Relaxed structures from a DFT study of Si on C's site next to interstitial O in SiC (P63mc); 4H polytype, on the hexagonal site of C

They can include metastable forms, forms that only their symmetry keeps from distorting, and reference structures, such as a clean host or a free molecule. Many lattices were held, and may come from another functional. Learned potentials proposed many of the starting structures, and made any amorphous part.

A supercell with the defect (79 C, 1 O and 81 Si atoms, charge -1, net moment 1 μB), relaxed in HSE06:
161
Lattice="-6.1558 10.6622 0 7.6948 -2.6655 -10.0772 -12.3116 -5.3311 0" pbc="T T T"
Si -6.219 -0.061 -10.055
Si -3.076 0.006 -10.069
Si 0.055 -0.056 -10.049
Si -3.071 5.513 -10.025
Si -4.885 2.517 -9.936
Si -1.277 2.519 -9.932
C -6.157 -5.33 -8.203
C -3.074 -5.33 -8.204
C -7.701 -2.671 -8.197
C -4.615 -2.655 -8.21
C -1.53 -2.66 -8.201
C 1.547 -2.674 -8.185
C 4.616 -2.673 -8.201
C -9.245 -0.006 -8.184
C -6.19 -0.015 -8.165
C -3.074 0.002 -8.18
C 0.027 -0.017 -8.156
C 3.077 -0.007 -8.195
C -10.782 2.662 -8.196
C -7.713 2.652 -8.196
C 1.551 2.656 -8.176
C -6.149 5.329 -8.203
C -0.001 5.326 -8.188
C -4.675 2.637 -8.084
C -1.482 2.639 -8.08
C -3.073 5.341 -8.145
Si -4.617 -6.221 -7.576
Si 0.001 -3.558 -7.563
Si -6.156 -3.544 -7.587
Si -3.074 -3.542 -7.591
Si -4.627 -0.877 -7.572
Si -1.533 -0.889 -7.554
Si 4.61 -0.898 -7.582
Si -9.248 1.774 -7.554
Si 3.086 1.766 -7.554
Si -7.687 4.43 -7.585
Si 1.536 4.435 -7.551
Si -0.005 7.107 -7.558
Si -7.714 -0.902 -7.544
Si 1.55 -0.905 -7.541
Si -6.204 1.753 -7.499
Si -3.079 1.77 -7.539
Si 0.04 1.75 -7.494
Si -4.626 4.438 -7.544
Si -1.526 4.438 -7.537
Si -3.073 7.116 -7.528
C -7.723 -6.233 -5.711
C -9.232 -3.559 -5.658
C -6.161 -3.53 -5.71
C -3.074 -3.53 -5.713
C -10.777 -0.889 -5.655
C -7.71 -0.89 -5.653
C -4.624 -0.858 -5.692
C -1.539 -0.883 -5.659
C 1.538 -0.898 -5.652
C -12.317 1.781 -5.667
C -9.243 1.782 -5.664
C -7.667 4.428 -5.713
C -4.611 4.445 -5.655
C -10.774 4.454 -5.69
C -6.156 7.107 -5.666
C -6.185 1.773 -5.623
C -3.078 1.782 -5.649
C 0.02 1.766 -5.618
C -1.535 4.446 -5.648
C -3.075 7.115 -5.642
Si -6.201 -5.321 -5.132
Si -4.617 -2.632 -5.106
Si -9.188 5.342 -5.133
Si -10.761 -2.664 -5.02
Si -7.694 -2.663 -5.04
Si -1.54 -2.662 -5.047
Si -12.31 0.01 -5.03
Si -9.24 0.01 -5.03
Si -6.167 0.001 -5.031
Si -3.081 0.007 -5.042
Si 0.003 -0.009 -5.023
Si 3.075 -0.007 -5.039
Si -13.844 2.677 -5.017
Si -10.778 2.676 -5.037
Si -7.713 2.677 -5.01
Si -4.626 2.666 -5.032
Si -1.533 2.667 -5.031
Si -6.151 5.328 -5.042
Si -3.073 5.335 -5.03
Si -4.616 7.993 -5.027
C -12.441 5.388 -3.316
C -9.107 5.389 -3.317
C -9.262 -5.332 -3.152
C -4.618 -2.614 -3.246
C -3.081 0.007 -3.155
C -10.775 2.652 -3.171
C -6.131 5.331 -3.154
C -7.685 8.014 -3.153
C -10.769 -2.658 -3.138
C -7.706 -2.647 -3.148
C -12.31 0.006 -3.144
C -9.235 0.012 -3.144
C -6.162 0.008 -3.147
C -0.008 0 -3.141
C -13.828 2.694 -3.135
C -7.723 2.697 -3.129
C -4.618 2.669 -3.146
C -1.537 2.669 -3.145
C -3.065 5.335 -3.146
C -4.618 7.996 -3.142
Si -10.774 6.191 -2.87
Si -10.785 -4.44 -2.52
Si -7.725 -4.429 -2.548
Si -12.31 -1.766 -2.521
Si -9.232 -1.759 -2.518
Si -6.15 -1.774 -2.541
Si -3.083 -1.777 -2.546
Si -13.841 0.915 -2.521
Si -10.771 0.91 -2.527
Si -7.699 0.92 -2.521
Si -4.621 0.891 -2.526
Si -1.544 0.892 -2.523
Si -15.379 3.551 -2.521
Si -6.169 3.554 -2.52
Si -3.077 3.558 -2.522
Si -12.238 3.664 -2.473
Si -9.309 3.665 -2.472
Si -7.665 6.232 -2.55
Si -4.603 6.218 -2.521
Si -6.153 8.89 -2.516
O -10.772 4.693 -1.827
C -10.811 -4.442 -0.627
C -12.306 -1.771 -0.628
C -9.232 -1.775 -0.625
C -6.172 -1.752 -0.637
C -13.864 0.853 -0.625
C -10.766 0.894 -0.628
C -7.676 0.867 -0.622
C -4.614 0.882 -0.627
C -1.539 0.903 -0.629
C -15.417 3.542 -0.622
C -12.415 3.458 -0.561
C -9.132 3.462 -0.561
C -6.132 3.544 -0.618
C -3.075 3.541 -0.627
Si -10.774 6.068 -0.635
C -13.946 6.21 -0.631
C -7.603 6.211 -0.628
C -4.586 6.213 -0.624
C -9.204 8.922 -0.64
C -6.163 8.882 -0.621
Si -13.843 -2.659 -0.011
Si -10.775 -2.665 -0.013
Si -7.698 -2.675 -0.013
Si -12.306 0.007 -0.017
Si -9.229 0.004 -0.012
Si -6.158 0.001 -0.005
Si -3.065 0.019 -0.012
Si -0.02 -0.004 -0.006
Si -4.608 2.656 -0.007
Si -15.452 5.318 -0.009
Si -6.101 5.319 0
Si -3.073 5.31 -0.008
Si -7.692 7.984 -0.005
Si -4.63 7.987 -0.001
